r²SCAN on r²SCAN+rVV10 geometries run on silanol-terminated SiO₂ (α-cristobalite, (101) face) with 4.9 single ≡Si–OH sites per nm², C atom (in C4H12NSi; bonded to 3 H and C; one of 2 alike) of the adsorbed product of the step O-H* + SiH2(NEt2)2 → O-SiH2(NEt2)* + HNEt2, adsorbate coverage of 0.61 per nm² (remark: the product may have lower forms) finished: Q_Bader of C (ground state) = 0.01 e, net Bader charge of the core-ionized carbon atom, core-hole charge included = -1.10 e, extra electrons in the adsorbate's Bader volumes with the core hole relative to the ground state (overestimate of charge transfer) = 0.06, highest minus lowest initial-state C 1s core-level shift (CLS) among like atoms = 0.26 eV
r²SCAN on r²SCAN+rVV10 geometries run on clean TiN(100), C atom (bonded to 3 H and Si; one of 3 alike) of intact adsorbed SiHMe3, adsorbate coverage of 0.86 per nm² finished: Q_Bader of C (ground state) = -0.80 e, highest minus lowest initial-state C 1s core-level shift (CLS) among like atoms = 0.09 eV